Cd<sub>4</sub>Zn<sub>2</sub>Se<sub>5</sub>Te in P3m1, Sb<sub>Se</sub> (site 2 of 5), 1 out of 15; PET-OMat-S (machine-learned potential); energy of substitution: 2.01 eV
Cr3Si-type Nb<sub>3</sub>Pt, W<sub>Nb</sub>, 1 out of 24; DFT (PBEsol); energy of substitution: 0.61 eV
Ca<sub>3</sub>Au<sub>4</sub> in R-3, Zn<sub>Au</sub> (site 1 of 3), 1 out of 16; DFT (PBEsol); energy of substitution: 0.99 eV
In<sub>4</sub>Al<sub>2</sub>P<sub>5</sub>As in Pmm2, Pb<sub>Al</sub> (site 1 of 2), 1 out of 4; hybrid DFT (HSE06) (remark: doubtful: it includes the strain energy of another functional's geometry); energy of substitution: 2.36 eV
In<sub>4</sub>GaP<sub>2</sub>As<sub>3</sub> in P1, Sn<sub>P</sub> (next to 1 Ga and 3 In), 1 out of 6; DFT (PBEsol) (remark: doubtful); energy of substitution: 1.44 eV
A15 Ta3Au in Pm-3n, As substituting for Au, 1 in 8; PET-OMat-S (machine-learned potential); energy of substitution: -0.61 eV
Ge3N4 in I41/amd, B substituting for Ge (4-fold site), 1 in 12; DFT (r2SCAN); energy of substitution: 2.24 eV
TaMn4Rh in F-43m, Ti substituting for Mn, 1 in 16; TM (remark: doubtful: it includes the strain energy of another functional's geometry); energy of substitution: 0.15 eV
WInO<sub>4</sub> in P2<sub>1</sub>/c, N<sub>O</sub> (2-fold site), 1 out of 16; DFT (PBEsol); energy of substitution: 2.45 eV
triclinic BiTaO<sub>4</sub>, Ru<sub>Ta</sub> (site 1 of 2), 1 out of 4; BLYP (remark: doubtful: it includes the strain energy of another functional's geometry); energy of substitution: 7.70 eV
wurtzite-stannite Ag<sub>2</sub>HgSnSe<sub>4</sub>, Au<sub>Hg</sub>, 1 out of 4; BEEF-vdW (remark: doubtful: it includes the strain energy of another functional's geometry); energy of substitution: 0.73 eV
Fe<sub>5</sub>B<sub>2</sub>Si in I4/mcm, Ag<sub>Si</sub>, 1 out of 4; MACE-MPA-0 (machine-learned potential); energy of substitution: 3.92 eV
HfSn<sub>3</sub>S<sub>7</sub>Se in R3m, Sb<sub>Sn</sub>, 1 out of 12; DFT (r2SCAN); energy of substitution: 0.92 eV
Sc<sub>2</sub>Ir<sub>6</sub>B in Fm-3m, Y<sub>Sc</sub>, 1 out of 8; PET-OMAD-S (machine-learned potential); energy of substitution: 0.53 eV
Ti<sub>4</sub>BiN<sub>2</sub>S in P-6m2, Zr<sub>Ti</sub> (site 1 of 2), 1 out of 16; DFT (LDA) (remark: doubtful: it includes the strain energy of another functional's geometry); energy of substitution: 0.08 eV
RbTlI2 in R3m, Hg substituting for Tl, 1 in 7; r²SCAN+rVV10; energy of substitution: 1.74 eV
Ba<sub>2</sub>SrMg in P4/mmm, In<sub>Mg</sub>, 1 out of 8; hybrid DFT (HSE06) (remark: doubtful: it includes the strain energy of another functional's geometry); energy of substitution: -0.95 eV
Mg3Au2In in Pmc21, Zn substituting for In, 1 in 4; vdW-DF2 (remark: doubtful: it includes the strain energy of another functional's geometry); energy of substitution: 0.15 eV
In<sub>4</sub>Ga<sub>4</sub>As<sub>3</sub>Sb<sub>5</sub> in Pmm2, S<sub>Sb</sub> (site 2 of 5), 1 out of 10; DFT (PBEsol) (remark: doubtful); energy of substitution: -0.39 eV
zircon-type LaVO<sub>4</sub>, Pd<sub>V</sub>, 1 out of 6; WC (remark: doubtful: it includes the strain energy of another functional's geometry); energy of substitution: 10.99 eV
RuAl<sub>2</sub> in I4/mmm, Cd<sub>Al</sub>, 1 out of 32; PET-MAD-S 1.6 (machine-learned potential); energy of substitution: 1.73 eV
Hf<sub>2</sub>Zn<sub>3</sub>Al<sub>3</sub> in Pmmm, Ni<sub>Zn</sub> (next to 4 Al, 4 Hf and 4 Zn), 1 out of 12; PET-OMat-S (machine-learned potential); energy of substitution: 0.01 eV
NbMo<sub>2</sub>Se<sub>4</sub>Te<sub>2</sub>, Bi<sub>Mo</sub> (next to 6 Se) in a sheet, 1 out of 6; N12 (remark: doubtful: it includes the strain energy of another functional's geometry); energy of substitution: 3.64 eV
YRuSn3 in I4mm, Sc substituting for Y, 1 in 5; TM (remark: doubtful: it includes the strain energy of another functional's geometry); energy of substitution: 1.24 eV
Sr8Pd5Au in I-4, K substituting for Sr (next to 1 Au and 2 Pd), 1 in 16; r²SCAN+SOC (remark: doubtful: it includes the strain energy of another functional's geometry); energy of substitution: 1.03 eV
Pt<sub>3</sub>AgCu<sub>2</sub>Al<sub>2</sub> in Pmmm, Pd<sub>Cu</sub>, 1 out of 8; SOGGA; energy of substitution: -0.38 eV
L12 TaCo3 in Pm-3m, Li substituting for Co, 1 in 24; hybrid DFT (HSE06); energy of substitution: 0.81 eV
W<sub>2</sub>NCl<sub>8</sub> in P-1, F<sub>Cl</sub> (site 4 of 4), 1 out of 24; hybrid DFT (HSE06) (remark: doubtful: it includes the strain energy of another functional's geometry); energy of substitution: -2.08 eV
Zr<sub>4</sub>Ta<sub>2</sub>C<sub>5</sub> in C2/m, Ge<sub>C</sub> (site 2 of 3), 1 out of 15; DFT (r2SCAN); energy of substitution: 3.08 eV
NbPt12Al3 in P4/mmm, Si substituting for Al (site 2 of 2), 1 in 6; hybrid DFT (HSE06); energy of substitution: 1.36 eV
TaMo<sub>3</sub>Se<sub>8</sub> in Imm2, Sc<sub>Mo</sub> (site 2 of 2), 1 out of 6; rVV10; energy of substitution: -0.29 eV
pyrite-type SnO2 in Pa-3, Pd substituting for Sn, 1 in 8; hybrid DFT (HSE06); energy of substitution: 4.44 eV